crystal, system, method, remark, "E_B(Mo 3d5/2) (E_F = 0, calibrated to one experimental line) [eV]", Mo 3d5/2 relative binding energy (substrate line set to zero) [eV]
Mo(110) with one threefold-site O atom per two top-layer Mo atoms (2×1 periodicity), "surface Mo atom (bonded to O and 10 Mo, and to S of the adsorbate; 1.1 Å below the adsorbate-free surface's top heavy atom) beside intact adsorbed MeSH, coverage 0.89 per nm²", PBEsol ΔSCF on r²SCAN+rVV10 geometries, "its lab check passed, but had no case like this; at best metastable, as a reacted form is lower", 228.05, 0.15